VReFe4 [F-43m], -2% biaxial strain parallel to (001) by MACE-MPA-0 (machine-learned potential) => energy relative to the unstrained cell 12.00 meV/atom, mean in-plane stress, positive in tension -8.345 GPa
Ga2Al2NP3 [Cm], +1% biaxial strain in the (100) plane by PET-OMat-S (machine-learned potential) => energy relative to the unstrained cell 2.281 meV/atom, mean in-plane stress, positive in tension 2.035 GPa
half-Heusler YNiBi [F-43m], +2% biaxial strain in the (001) plane by WC => energy relative to the unstrained cell 10.54 meV/atom, mean in-plane stress, positive in tension 3.789 GPa
Zn7S5SeTe [R3m], uniaxial strain ∥ [0001]: +1.5% by PBEsol => energy relative to the unstrained cell 1.563 meV/atom, uniaxial stress, positive in tension 1.698 GPa
Ga3Al4P6As [R3m], +2.4% biaxial strain parallel to (0001) by PBEsol => energy relative to the unstrained cell 13.02 meV/atom, mean in-plane stress, positive in tension 4.134 GPa
Ag3PS4 [I-42m], -2% biaxial strain in the (001) plane by PBEsol => energy relative to the unstrained cell 2.849 meV/atom, mean in-plane stress, positive in tension -1.079 GPa
Mg6Te5Se [C2/m], uniaxial strain ∥ [010]: -1.2% by SevenNet-l3i5 (machine-learned potential) => energy relative to the unstrained cell 0.786 meV/atom, uniaxial stress, positive in tension -0.825 GPa
ZrPtS4 [P2/m], (100)-plane biaxial strain: +2%, cell clamped out of plane by MACE-MPA-0+D3(BJ) (machine-learned potential) => energy relative to the unstrained cell 7.590 meV/atom, mean in-plane stress, positive in tension 2.862 GPa
NaBaTiBiO6 [F-43m], +1% biaxial strain parallel to (001) by SCAN+rVV10 => energy relative to the unstrained cell 2.519 meV/atom, mean in-plane stress, positive in tension 3.373 GPa
Rh2Pd3 [R-3m], uniaxial strain ∥ [1-100]: +0.8% by PET-OMat-S (machine-learned potential) => energy relative to the unstrained cell 0.573 meV/atom, uniaxial stress, positive in tension 1.536 GPa
ordered SnS1.5Se0.5 [P-1], -1.2% biaxial strain parallel to (001) by r2SCAN+D3(BJ) => energy relative to the unstrained cell 1.869 meV/atom, mean in-plane stress, positive in tension -0.992 GPa
SrPb4Se4S [Immm], -1% biaxial strain parallel to (100) by r²SCAN => energy relative to the unstrained cell 1.888 meV/atom, mean in-plane stress, positive in tension -1.008 GPa
Hf4ZrN4 [I4/m], -0.5% biaxial strain parallel to (001) by HSE06 => energy relative to the unstrained cell 0.949 meV/atom, mean in-plane stress, positive in tension -2.205 GPa
C7H13ClN2O5 [P2_1/c], +3.6% shear deformation between [001] and [010] by rVV10 => energy relative to the unstrained cell 0.204 meV/atom, shear stress 0.169 GPa
Pd4AuIn [C2/m], (001)-plane biaxial strain: +1.6%, cell clamped out of plane by PET-OMAD-S (machine-learned potential) => energy relative to the unstrained cell 8.685 meV/atom, mean in-plane stress, positive in tension 5.393 GPa
Ga6AlAsSb6 [R3m], +2% biaxial strain parallel to (0001) by PET-OMAD-S (machine-learned potential) => energy relative to the unstrained cell 7.322 meV/atom, mean in-plane stress, positive in tension 2.025 GPa
ordered CdSe0.5Te0.5 [P3m1], +1.5% shear deformation between [0001] and [11-20] by MACE-MPA-0+D3(BJ) (machine-learned potential) => energy relative to the unstrained cell 0.225 meV/atom, shear stress 0.148 GPa
γ-InSe [R3m], +1% uniaxial strain along [1-100] by PET-OMAD-S+D3(BJ) (machine-learned potential) => energy relative to the unstrained cell 0.416 meV/atom, uniaxial stress, positive in tension 0.507 GPa
ordered Sn0.375Ge0.3125Si0.3125 [P3m1], -1% biaxial strain parallel to (0001) by SOGGA => energy relative to the unstrained cell 2.497 meV/atom, mean in-plane stress, positive in tension -1.449 GPa
CrBi4Te7 [C2/m], +1.6% biaxial strain in the (010) plane, other dimensions held by CHGNet 0.3.0 (machine-learned potential) => energy relative to the unstrained cell 1.906 meV/atom, mean in-plane stress, positive in tension 0.516 GPa
SrCu4Sn2 [I4/mcm], (001)-plane biaxial strain: +2.4%, cell clamped out of plane by PBEsol (remark: doubtful) => energy relative to the unstrained cell 10.99 meV/atom
Sc8BiSbTe6 [Fmm2], uniaxial strain ∥ [010]: +2% by SevenNet-0 (machine-learned potential) => energy relative to the unstrained cell 1.881 meV/atom, uniaxial stress, positive in tension 1.180 GPa
V2Rh3Pt [Cmmm], +4.5% shear deformation between [010] and [001] by MACE-MPA-0 (machine-learned potential) => energy relative to the unstrained cell 10.54 meV/atom, shear stress 5.267 GPa
Y4Ir3Au [P4/mmm], +1% uniaxial strain along [100] by PBEsol => energy relative to the unstrained cell 0.585 meV/atom, uniaxial stress, positive in tension 0.565 GPa
BaSbH [P1], +3% biaxial strain in the (010) plane by SevenNet-0 (machine-learned potential) => energy relative to the unstrained cell 5.781 meV/atom, mean in-plane stress, positive in tension 1.021 GPa
PbTi3O7 [P21/m], +3% uniaxial strain along [010], other dimensions held by PBEsol => energy relative to the unstrained cell 9.474 meV/atom, uniaxial stress, positive in tension 8.336 GPa
ordered Hf0.5Zr0.5Se1.75Te0.25 [Pm], uniaxial strain ∥ [100]: +0.75% by MACE-MPA-0+D3(BJ) (machine-learned potential) => energy relative to the unstrained cell 0.438 meV/atom, uniaxial stress, positive in tension 0.746 GPa
Fe3CoSi4 [R3], +1.2% biaxial strain parallel to (0001) by r²SCAN (remark: doubtful) => energy relative to the unstrained cell 4.239 meV/atom, mean in-plane stress, positive in tension 5.201 GPa
Sr3MoO6 [P2_1/c], +2% biaxial strain parallel to (100) by PBEsol => energy relative to the unstrained cell 5.457 meV/atom, mean in-plane stress, positive in tension 3.272 GPa
V3Ta5 [P4/mmm], -1% biaxial strain parallel to (001) by r²SCAN (remark: doubtful) => energy relative to the unstrained cell 2.763 meV/atom
Ag2HgSiS3Te [Cm], -2% biaxial strain parallel to (010) by r²SCAN => energy relative to the unstrained cell 5.174 meV/atom, mean in-plane stress, positive in tension -1.655 GPa
HfOSe [P4/nmm], (110)-plane biaxial strain: -2.25%, cell clamped out of plane by PBEsol => energy relative to the unstrained cell 19.36 meV/atom, mean in-plane stress, positive in tension -10.09 GPa